Computed values

At the PBE0-D3(BJ)//ωB97X-D3(BJ) level, the gas-phase ligand exchange HfCl4 + SiH2I2 → HfCl3I + SiH2ClI (remark: not checked against measurements) shows an enthalpy of activation at 298 K (singlet pathway, from separated reactants) of 70.2 kJ/mol.
According to ωB97M(2)//PBE0-D3(BJ), the gas-phase reaction B(tBu)3 → BH(tBu)2 + Me2C=CH2 (remark: the same calculation in ωB97M-V missed its lab check) has a single-step enthalpy barrier at 298 K of 127.2 kJ/mol.
According to PBE0-D3(BJ), the gas-phase reaction In(NHMe)3 → InH(NHMe)2 + HN=CH2 (remark: not checked against measurements) has a single-step enthalpy barrier at 298 K of 161.7 kJ/mol and a one-step entropy change on activation at 298 K and 1 bar of -11 J/(mol K).
According to ωB97M-V//PBE0-D3(BJ), the gas-phase reaction Hf(MeCp)2Me(OMe) + NH3 → Hf(MeCp)2(NH2)(OMe) + CH4 (remark: not checked against measurements; the barrier from the reactants' complex may be much higher) has a one-step enthalpic barrier at 298 K, measured from the isolated reactants of 99.9 kJ/mol, a G_TS − ΣG(separated reactants) at 298 K and 1 bar, one step of 150 kJ/mol, a G_TS − ΣG(separated reactants) at 500 K and 1 bar, one step of 183 kJ/mol and a G_TS − ΣG(separated reactants) at 700 K and 1 bar, one step of 214 kJ/mol.
At the PBE0-D3(BJ) level, the gas-phase reaction SbH2(NEtMe) → SbH3 + MeN=CHMe (remark: not checked against measurements) shows a single-step enthalpy barrier at 298 K of 250.3 kJ/mol and a one-step entropy change on activation at 298 K and 1 bar of 0 J/(mol K).
At the PBE0-D3(BJ)//ωB97X-D3(BJ) level, the gas-phase silylation Ni(CH2CHCH2)Cp + SiH4 → Ni(SiH3)Cp + CH3CHCH2 (remark: not checked against measurements) shows a ΔH‡(298 K) relative to separated reactants on the triplet surface of 92.5 kJ/mol.
At the PBE0-D3(BJ)//ωB97X-D3(BJ) level, the gas-phase ligand exchange Pt(acac)2 + AlH(CH3)2 → PtH(acac) + Al(acac)(CH3)2 (acac: acetylacetonate) (remark: not checked against measurements) shows an enthalpy of activation at 298 K (singlet pathway, from separated reactants) of -19.6 kJ/mol.
According to r2SCAN-D4//PBE0-D3(BJ), the gas-phase reaction SiH3(OMe) → SiH4 + HCHO (remark: not checked against measurements) has a single-step enthalpy barrier at 298 K of 293.0 kJ/mol.
At the PW6B95-D3(BJ)//ωB97X-D3(BJ) level, the gas-phase reaction Mo(CO)5 + Si(OH)(OSiH3)3 → MoH(OSi(OSiH3)3)(CO)5 (second reactant: a molecular model of a lone silanol; surface modeled: silica) (remark: not checked against measurements) shows an enthalpy of activation at 298 K (singlet pathway, from separated reactants) of 68.5 kJ/mol.
At the PBE0-D3(BJ) level, the gas-phase reaction Sn(OEt)4 + H2S → Sn(OEt)3(SH) + EtOH (remark: not checked against measurements; the barrier from the reactants' complex may be much higher) shows a one-step enthalpic barrier at 298 K, measured from the isolated reactants of -10.9 kJ/mol and an activation entropy ΔS‡ at 298 K and 1 bar, elementary step, referenced to the isolated reactants of -167 J/(mol K).
At the PW6B95-D3(BJ)//ωB97X-D3(BJ) level, the vapor-phase conversion of Co(CO)2(NO) into CoH(NH2)(CO)2(NO) via NH3 oxidative addition (remark: the same calculation in ωB97M-V missed its lab check on activation energies; spin-contaminated) shows an enthalpy of activation at 298 K (singlet pathway, from separated reactants) of 145.9 kJ/mol.
At the PBE0-D3(BJ)//ωB97X-D3(BJ) level, the gas-phase conversion of SiH2Cl2 to SiHCl2NHNH2 via protonolysis by N2H4 with release of H2 (remark: the same calculation in ωB97M-V missed its lab check on activation energies) shows an enthalpy of activation at 298 K (singlet pathway, from separated reactants) of 110.4 kJ/mol.
According to CCSD(T)//ωB97X-D3(BJ), the homogeneous gas reaction of WOCl4 with CO yielding WCl4 and CO2 by transfer of an oxygen atom (remark: the same calculation in ωB97M-V missed its lab check on activation energies; a far lower saddle may exist; strong spin-orbit coupling is left out; its basis overbinds saddles with such heavy atoms, so the barrier is probably too low) has a ΔH‡(298 K) relative to separated reactants on the triplet surface of 352.0 kJ/mol.
According to r2SCAN-D4//PBE0-D3(BJ), the gas-phase reaction Al(CH3CH(CH2)CH3)2(N(CH3)2) → AlH(CH3CH(CH2)CH3)(N(CH3)2) + CH3C(CH2)CH3 (remark: the same calculation in ωB97M-V missed its lab check on main-group barriers) has a single-step activation enthalpy at 298 K of 115.1 kJ/mol.
At the r2SCAN-D4//ωB97X-D3(BJ) level, the gas-phase ligand exchange Zn(CH3)2 + Zn(C2H5)2 → Zn(C2H5)(CH3) + Zn(C2H5)(CH3) (remark: not checked against measurements) shows an enthalpy of activation at 298 K (singlet pathway, from separated reactants) of 4.5 kJ/mol.
According to PBE0-D3(BJ), the gas-phase reaction ZrCl3(OiPr) → ZrCl3(OH) + propene (remark: not checked against measurements) has a single-step enthalpy barrier at 298 K of 223.2 kJ/mol and a one-step entropy change on activation at 298 K and 1 bar of 3 J/(mol K).
At the CCSD(T)//PBE0-D3(BJ) level, the gas-phase reaction SnMe3(OEt) → SnMe3(OH) + C2H4 (remark: not checked against measurements) shows a single-step enthalpy barrier at 298 K of 256.9 kJ/mol.
According to PBE0-D3(BJ)//ωB97X-D3(BJ), the gas-phase abstraction Sc(MeCp)3 + H → Sc(cyclo[C(CH2)CHCHCHCH])(MeCp)2 + H2 (remark: the same calculation in ωB97M-V missed its lab check on activation energies) has an enthalpy of the doublet transition state relative to the separated reactants at 298 K of 8.0 kJ/mol.
According to r2SCAN-D4//PBE0-D3(BJ), the gas-phase reaction SeH(OEt) → Se + EtOH (remark: not checked against measurements; the products need a change of spin) has a single-step enthalpy barrier at 298 K of 157.1 kJ/mol.
At the ωB97M-V//PBE0-D3(BJ) level, the gas-phase reaction Cr(acac)3 + H2O → Cr(OH)(acac)2 + Hacac (acac: acetylacetonato) (remark: not checked against measurements; the saddle lies below the separated products; the barrier from the reactants' complex may be much higher) shows a one-step enthalpic barrier at 298 K, measured from the isolated reactants of 92.1 kJ/mol, a G_TS − ΣG(separated reactants) at 298 K and 1 bar, one step of 133 kJ/mol, a G_TS − ΣG(separated reactants) at 500 K and 1 bar, one step of 161 kJ/mol and a G_TS − ΣG(separated reactants) at 700 K and 1 bar, one step of 189 kJ/mol.
According to PBE0-D3(BJ)//ωB97X-D3(BJ), gas-phase ligand exchange between AlCl3 and SiH(CH3)3 to form AlHCl2 and SiCl(CH3)3 (remark: not checked against measurements; the saddle lies below the separated products) has an enthalpy of activation at 298 K (singlet pathway, from separated reactants) of 28.0 kJ/mol.
According to PBE0-D3(BJ)//ωB97M-V, the gas-phase reaction Pb(OEt)4 → Pb(OH)(OEt)3 + C2H4 (remark: not checked against measurements) has a single-step enthalpy barrier at 298 K of 226.3 kJ/mol.
According to r2SCAN-D4//PBE0-D3(BJ), the gas-phase reaction ZrCp2Me2 + HF → ZrCpMe2F + CpH (remark: not checked against measurements; the barrier from the reactants' complex may be much higher) has a one-step enthalpic barrier at 298 K, measured from the isolated reactants of 44.0 kJ/mol.
According to PBE0-D3(BJ)//ωB97X-D3(BJ), the gas-phase silylation GeH4 + Si2H6 → GeH3SiH3 + SiH4 (remark: not checked against measurements) has an enthalpy of activation at 298 K (singlet pathway, from separated reactants) of 273.9 kJ/mol.
According to r2SCAN-D4//PBE0-D3(BJ), the gas-phase reaction V(NiPr2)4 → VH(NiPr2)3 + iPrN=CMe2 (remark: not checked against measurements) has a single-step enthalpy barrier at 298 K of 190.8 kJ/mol.
According to PBE0-D3(BJ), the gas-phase reaction BH2(OEt) → BH2(OH) + C2H4 (remark: not checked against measurements) has a single-step enthalpy barrier at 298 K of 258.9 kJ/mol and a one-step entropy change on activation at 298 K and 1 bar of 7 J/(mol K).
According to PW6B95-D3(BJ)//ωB97X-D3(BJ), the gas-phase addition MoOF4 + SiH2Cl2 → Mo(SiH2ClO)ClF4 (remark: not checked against measurements) has an enthalpy of activation at 298 K (singlet pathway, from separated reactants) of 104.3 kJ/mol.
At the PBE0-D3(BJ)//ωB97M-V level, the gas-phase reaction BiH2Cl → BiH + HCl (remark: not checked against measurements; the products need a change of spin) shows a single-step enthalpy barrier at 298 K of 136.2 kJ/mol.
At the ωB97M-V//PBE0-D3(BJ) level, the gas-phase reaction Zr(NiPr2)(OMe)3 → ZrH(OMe)3 + iPrN=CMe2 (remark: not checked against measurements; the saddle lies below the separated products) shows a single-step enthalpy barrier at 298 K of 149.1 kJ/mol, a Gibbs free energy of activation at 298 K and 1 bar (one step) of 158 kJ/mol, a Gibbs free energy of activation at 500 K and 1 bar (one step) of 162 kJ/mol and a Gibbs free energy of activation at 700 K and 1 bar (one step) of 165 kJ/mol.
According to r2SCAN-D4//PBE0-D3(BJ), the gas-phase reaction Ti(N(CH3)2)4 → Ti(CH3NCH2)(N(CH3)2)2 + HN(CH3)2 (remark: the same calculation in ωB97M-V missed its lab check on main-group barriers; the saddle lies below the separated products) has a single-step activation enthalpy at 298 K of 139.3 kJ/mol.
According to CCSD(T)//ωB97X-D3(BJ), the gas-phase silylation reaction IrH(CO)4 + SiH4 → Ir(SiH3)(CO)4 + H2 (remark: not checked against measurements; its basis overbinds saddles with such heavy atoms, so the barrier is probably too low) has an enthalpy of activation at 298 K (singlet pathway, from separated reactants) of 240.7 kJ/mol.
According to ωB97M-V//PBE0-D3(BJ), the gas-phase reaction InCl2(NHtBu) → InCl2(NH2) + Me2C=CH2 (remark: not checked against measurements; unsure, as CCSD(T) disagrees; spin-contaminated) has a single-step enthalpy barrier at 298 K of 295.0 kJ/mol, a Gibbs free energy of activation at 298 K and 1 bar (one step) of 294 kJ/mol, a Gibbs free energy of activation at 500 K and 1 bar (one step) of 293 kJ/mol and a Gibbs free energy of activation at 700 K and 1 bar (one step) of 292 kJ/mol.